Computed values

## monoclinic ordered Ag₈Si₀.₅Ge₀.₅ [C2/m]
HSE06 results
remark: doubtful: it includes the strain energy of another functional's geometry
mixing enthalpy with respect to I4/mmm Ag₈Ge and I4/mmm Ag₈Si: 0.355 meV per atom